Computed values

Q: What does rev-vdW-DF2 give for H2 adsorbed on Rh(211) precovered with 2.2 hfac per nm² (1.78 nm² cell, hfac: hexafluoroacetylacetonate) (remark: it may split as it lands; the search may have missed a lower arrangement of the layer)?
A: The nearest surface Rh distance from adsorbate H is 1.70 Å and the internal H-H bond length of the adsorbate is 0.91 Å.